Rb₄PtPdC₄ (space group P3̄m1, No. 164), (112̄0) surface plane, film thickness 8.0 Å; PBE0@PBE; computed band gap 2.36 eV